Computed values

RPBE//rev-vdW-DF2 predicts that the reaction Si(CH3)3(OC(CF3)(CHC(CF3)(O)))* → hfac* + Si(CH3)3* on Ru(0001) (hfac: hexafluoroacetylacetonate) (remark: not checked against measurements) has a reaction energy with each species adsorbed separately of 0.04 eV. RPBE//rev-vdW-DF2 gives *CHCCCH → *CHCCC + *H over Mo(321) (remark: not checked against measurements) a reaction energy with each species adsorbed separately of -0.17 eV.